Simulation summary

Formula, Symmetry, Case, Functional, Remark, Result
m-hafnium oxide, -, "iridium interstitial (Ir_i), net spin 1 μB at charge +2 and 0 μB at charge +1", HSE06, "such barriers missed their lab check, and real ones can be far lower", classical barrier for electron capture at charge state +2 (configuration-coordinate diagram) 1.34 eV; Marcus barrier for electron capture in charge state +2 1.55 eV
beta-silicon nitride, -, "iron interstitial (Fe_i), net spin 4 μB at charge +2 and 3 μB at charge +1", DD-r2SCAN, "such barriers missed their lab check, and real ones can be far lower", "hole capture barrier E_b (classical, CCD, initial charge state q = +1) 0.86 eV; Marcus hole-capture barrier, q = +1 0.87 eV"
diamond cubic Si, Fd-3m, "Al on Si's site next to Au on Si's site, net spin 1 μB at charge -1 and 0 μB at charge -2", r2SCAN, "one charge would lose its carrier to a band; such barriers missed their lab check, and real ones can be far lower", "classical barrier for electron capture at charge state -1 (configuration-coordinate diagram) 0.05 eV; Marcus barrier for electron capture in charge state -1 0.05 eV; Marcus hole-capture barrier, q = -2 1.36 eV"
wurtzite GaN, P63mc, "As on N's site, net spin 1 μB at charge +1 and 0 μB at charge 0", HSE06, "such barriers missed their lab check, and real ones can be far lower", "classical barrier for electron capture at charge state +1 (configuration-coordinate diagram) 2.08 eV; hole capture barrier E_b (classical, CCD, initial charge state q = 0) 0.00 eV; Marcus hole-capture barrier, q = 0 0.00 eV"